Simulation summary

Calculations on amorphous W63Ti19Al18 with r²SCAN (remark: a learned potential made the glass; some cells are partly ordered; this method failed its lab check) yield a κ_total(100 K) of 1.87 W m⁻¹ K⁻¹, a κ_total(150 K) of 2.66 W m⁻¹ K⁻¹, a κ_total(200 K) of 3.42 W m⁻¹ K⁻¹, a κ_total(250 K) of 4.17 W m⁻¹ K⁻¹, a κ_total(400 K) of 6.42 W m⁻¹ K⁻¹ and a κ_total(500 K) of 7.95 W m⁻¹ K⁻¹.
With r²SCAN, we obtain for amorphous Ni69Si19Mg12 (remark: a learned potential made the glass; this method failed its lab check) a κ_total(100 K) of 2.92 W m⁻¹ K⁻¹, a κ_total(150 K) of 4.22 W m⁻¹ K⁻¹, a κ_total(200 K) of 5.45 W m⁻¹ K⁻¹, a κ_total(250 K) of 6.65 W m⁻¹ K⁻¹, a κ_total(400 K) of 10.2 W m⁻¹ K⁻¹ and a κ_total(500 K) of 12.5 W m⁻¹ K⁻¹.
Calculations on glassy magnesium-tantalum-nickel (61 at.% Mg, 32 at.% Ta and 7 at.% Ni) with r²SCAN (remark: a learned potential made the glass; the alloy has partly unmixed; some cells are partly ordered; this method failed its lab check) yield a κ_total(600 K) of 11.2 W m⁻¹ K⁻¹.
With r²SCAN, we obtain for glassy nickel-tantalum-silicon (68 at.% Ni, 5 at.% Ta and 27 at.% Si) (remark: a learned potential made the glass; this method failed its lab check) a κ_total(600 K) of 10.9 W m⁻¹ K⁻¹.
Calculations on amorphous Mo80Si20 with r²SCAN (remark: a learned potential made the glass; this method failed its lab check) yield a κ_total(100 K) of 2.33 W m⁻¹ K⁻¹, a κ_total(150 K) of 3.32 W m⁻¹ K⁻¹, a κ_total(200 K) of 4.26 W m⁻¹ K⁻¹, a κ_total(250 K) of 5.18 W m⁻¹ K⁻¹, a κ_total(400 K) of 7.91 W m⁻¹ K⁻¹ and a κ_total(500 K) of 9.76 W m⁻¹ K⁻¹.
With r²SCAN, we obtain for zirconium-molybdenum-nitrogen glass (50 at.% Zr, 38 at.% Mo and 12 at.% N) (remark: a learned potential made the glass; some cells are partly ordered; this method failed its lab check) a κ_total(100 K) of 2.03 W m⁻¹ K⁻¹, a κ_total(150 K) of 2.89 W m⁻¹ K⁻¹, a κ_total(200 K) of 3.70 W m⁻¹ K⁻¹, a κ_total(250 K) of 4.50 W m⁻¹ K⁻¹, a κ_total(400 K) of 6.89 W m⁻¹ K⁻¹ and a κ_total(500 K) of 8.51 W m⁻¹ K⁻¹.
Calculations on amorphous Ta80Si20 with r²SCAN (remark: a learned potential made the glass; this method failed its lab check) yield a κ_total(600 K) of 8.92 W m⁻¹ K⁻¹.
Calculations on glassy iridium-titanium-zirconium (39 at.% Ir, 33 at.% Ti and 28 at.% Zr) with r²SCAN (remark: a learned potential made the glass; this method failed its lab check) yield a κ_total(100 K) of 1.65 W m⁻¹ K⁻¹, a κ_total(150 K) of 2.34 W m⁻¹ K⁻¹, a κ_total(200 K) of 2.99 W m⁻¹ K⁻¹, a κ_total(250 K) of 3.64 W m⁻¹ K⁻¹, a κ_total(400 K) of 5.61 W m⁻¹ K⁻¹ and a κ_total(500 K) of 6.93 W m⁻¹ K⁻¹.
Calculations on glassy molybdenum-tungsten-boron (52 at.% Mo, 33 at.% W and 15 at.% B) with r²SCAN (remark: a learned potential made the glass; this method failed its lab check) yield a κ_total(600 K) of 11.9 W m⁻¹ K⁻¹.
Calculations on amorphous W76Mo24 with r²SCAN (remark: a learned potential made the glass; some cells are partly ordered; this method failed its lab check) yield a κ_total(100 K) of 2.45 W m⁻¹ K⁻¹, a κ_total(150 K) of 3.49 W m⁻¹ K⁻¹, a κ_total(200 K) of 4.49 W m⁻¹ K⁻¹, a κ_total(250 K) of 5.49 W m⁻¹ K⁻¹, a κ_total(400 K) of 8.54 W m⁻¹ K⁻¹ and a κ_total(500 K) of 10.6 W m⁻¹ K⁻¹.
With r²SCAN, we obtain for tantalum-hafnium-nitrogen glass (60 at.% Ta, 35 at.% Hf and 5 at.% N) (remark: a learned potential made the glass; some cells are partly ordered; this method failed its lab check) a κ_total(100 K) of 1.90 W m⁻¹ K⁻¹, a κ_total(150 K) of 2.68 W m⁻¹ K⁻¹, a κ_total(200 K) of 3.45 W m⁻¹ K⁻¹, a κ_total(250 K) of 4.21 W m⁻¹ K⁻¹, a κ_total(400 K) of 6.55 W m⁻¹ K⁻¹ and a κ_total(500 K) of 8.14 W m⁻¹ K⁻¹.
With r²SCAN, we obtain for amorphous W74B26 (remark: a learned potential made the glass; this method failed its lab check) a κ_total(100 K) of 1.98 W m⁻¹ K⁻¹, a κ_total(150 K) of 2.81 W m⁻¹ K⁻¹, a κ_total(200 K) of 3.62 W m⁻¹ K⁻¹, a κ_total(250 K) of 4.43 W m⁻¹ K⁻¹, a κ_total(400 K) of 6.82 W m⁻¹ K⁻¹ and a κ_total(500 K) of 8.42 W m⁻¹ K⁻¹.
Calculations on glassy Ca₇Zr₂La with r²SCAN (remark: a learned potential made the glass; the alloy has partly unmixed; some cells are partly ordered; this method failed its lab check) yield a κ_total(100 K) of 2.13 W m⁻¹ K⁻¹, a κ_total(150 K) of 3.06 W m⁻¹ K⁻¹, a κ_total(200 K) of 3.98 W m⁻¹ K⁻¹, a κ_total(250 K) of 4.89 W m⁻¹ K⁻¹, a κ_total(400 K) of 7.61 W m⁻¹ K⁻¹ and a κ_total(500 K) of 9.40 W m⁻¹ K⁻¹.
With r²SCAN, we obtain for glassy titanium-tantalum-zirconium-phosphorus (46 at.% Ti, 15 at.% Ta, 15 at.% Zr and 24 at.% P) (remark: a learned potential made the glass; this method failed its lab check) a κ_total(100 K) of 1.61 W m⁻¹ K⁻¹, a κ_total(150 K) of 2.29 W m⁻¹ K⁻¹, a κ_total(200 K) of 2.95 W m⁻¹ K⁻¹, a κ_total(250 K) of 3.59 W m⁻¹ K⁻¹, a κ_total(400 K) of 5.50 W m⁻¹ K⁻¹ and a κ_total(500 K) of 6.80 W m⁻¹ K⁻¹.
With r²SCAN, we obtain for glassy tantalum-nickel (65 at.% Ta and 35 at.% Ni) (remark: a learned potential made the glass; this method failed its lab check) a κ_total(600 K) of 9.99 W m⁻¹ K⁻¹.
With r²SCAN, we obtain for glassy tungsten-aluminum-tantalum (75 at.% W, 18 at.% Al and 7 at.% Ta) (remark: a learned potential made the glass; some cells are partly ordered; this method failed its lab check) a κ_total(100 K) of 1.87 W m⁻¹ K⁻¹, a κ_total(150 K) of 2.66 W m⁻¹ K⁻¹, a κ_total(200 K) of 3.42 W m⁻¹ K⁻¹, a κ_total(250 K) of 4.18 W m⁻¹ K⁻¹, a κ_total(400 K) of 6.44 W m⁻¹ K⁻¹ and a κ_total(500 K) of 7.97 W m⁻¹ K⁻¹.
With r²SCAN, we obtain for glassy zirconium-titanium-nickel (54 at.% Zr, 24 at.% Ti and 22 at.% Ni) (remark: a learned potential made the glass; this method failed its lab check) a κ_total(600 K) of 9.82 W m⁻¹ K⁻¹.
Calculations on nickel-titanium-nitrogen glass (50 at.% Ni, 28 at.% Ti and 22 at.% N) with r²SCAN (remark: a learned potential made the glass; the alloy has partly unmixed; some cells are partly ordered; this method failed its lab check) yield a κ_total(100 K) of 1.73 W m⁻¹ K⁻¹, a κ_total(150 K) of 2.48 W m⁻¹ K⁻¹, a κ_total(200 K) of 3.16 W m⁻¹ K⁻¹, a κ_total(250 K) of 3.80 W m⁻¹ K⁻¹, a κ_total(400 K) of 5.68 W m⁻¹ K⁻¹ and a κ_total(500 K) of 6.92 W m⁻¹ K⁻¹.
With r²SCAN, we obtain for glassy magnesium-copper-phosphorus (56 at.% Mg, 23 at.% Cu and 21 at.% P) (remark: a learned potential made the glass; the alloy has partly unmixed; this method failed its lab check) a κ_total(600 K) of 4.40 W m⁻¹ K⁻¹.
Calculations on nickel-tungsten-nitrogen glass (52 at.% Ni, 36 at.% W and 12 at.% N) with r²SCAN (remark: a learned potential made the glass; this method failed its lab check) yield a κ_total(100 K) of 1.93 W m⁻¹ K⁻¹, a κ_total(150 K) of 2.75 W m⁻¹ K⁻¹, a κ_total(200 K) of 3.54 W m⁻¹ K⁻¹, a κ_total(250 K) of 4.31 W m⁻¹ K⁻¹, a κ_total(400 K) of 6.62 W m⁻¹ K⁻¹ and a κ_total(500 K) of 8.18 W m⁻¹ K⁻¹.
With r²SCAN, we obtain for glassy W₂NiP (remark: a learned potential made the glass; this method failed its lab check) a κ_total(100 K) of 1.76 W m⁻¹ K⁻¹, a κ_total(150 K) of 2.48 W m⁻¹ K⁻¹, a κ_total(200 K) of 3.17 W m⁻¹ K⁻¹, a κ_total(250 K) of 3.84 W m⁻¹ K⁻¹, a κ_total(400 K) of 5.84 W m⁻¹ K⁻¹ and a κ_total(500 K) of 7.18 W m⁻¹ K⁻¹.
Calculations on MoSi glass with r²SCAN (remark: a learned potential made the glass; this method failed its lab check) yield a κ_total(100 K) of 1.52 W m⁻¹ K⁻¹, a κ_total(150 K) of 2.16 W m⁻¹ K⁻¹, a κ_total(200 K) of 2.75 W m⁻¹ K⁻¹, a κ_total(250 K) of 3.33 W m⁻¹ K⁻¹, a κ_total(400 K) of 5.05 W m⁻¹ K⁻¹ and a κ_total(500 K) of 6.20 W m⁻¹ K⁻¹.
With r²SCAN, we obtain for glassy tantalum-copper-iridium-platinum (62 at.% Ta, 23 at.% Cu, 8 at.% Ir and 7 at.% Pt) (remark: a learned potential made the glass; some cells are partly ordered; this method failed its lab check) a κ_total(600 K) of 9.72 W m⁻¹ K⁻¹.
With r²SCAN, we obtain for amorphous Ti55Al27Nb18 (remark: a learned potential made the glass; some cells are partly ordered; this method failed its lab check) a κ_total(100 K) of 1.82 W m⁻¹ K⁻¹, a κ_total(150 K) of 2.58 W m⁻¹ K⁻¹, a κ_total(200 K) of 3.29 W m⁻¹ K⁻¹, a κ_total(250 K) of 3.98 W m⁻¹ K⁻¹, a κ_total(400 K) of 6.07 W m⁻¹ K⁻¹ and a κ_total(500 K) of 7.47 W m⁻¹ K⁻¹.